Simulation summary

Within TASK, N on C's site with added H near the interface of nitrided SiO2 on the polar faces of 4H-SiC (1.4 Å into 4H-SiC from interface 1, Si face (0001) of 4H-SiC against nitrided SiO2) (remark: one site in one model; its depth differs with its charge; the same calculation in HSE06 missed its lab check) is found to have an ε(+2/0) − E_VBM, 4H-SiC of 1.79 eV.